First-principles data

PET-OMat-S (machine-learned potential) run on Ga2AlB3N6 in Cm, #8 finished: longitudinal acoustic velocity (polycrystalline average) = 9.424 km s⁻¹, transverse sound velocity v_t of the polycrystalline aggregate = 5.331 km s⁻¹, Debye temperature Θ_D from the average sound velocity = 860.3 K
GGA-PBE run on Cd4P6ICl in C2, #5 finished: longitudinal acoustic velocity (polycrystalline average) = 4.027 km s⁻¹, transverse sound velocity v_t of the polycrystalline aggregate = 2.280 km s⁻¹, Debye temperature Θ_D from the average sound velocity = 261.4 K
GGA-PBEsol run on CuNiCo in P3m1, #156 finished: longitudinal acoustic velocity (polycrystalline average) = 5.952 km s⁻¹, transverse sound velocity v_t of the polycrystalline aggregate = 3.146 km s⁻¹, Debye temperature Θ_D from the average sound velocity = 475.4 K
PET-OMat-S (machine-learned potential) run on CaMgGe in F-43m finished: longitudinal acoustic velocity (polycrystalline average) = 4.863 km s⁻¹, transverse sound velocity v_t of the polycrystalline aggregate = 2.918 km s⁻¹, Debye temperature Θ_D from the average sound velocity = 323.7 K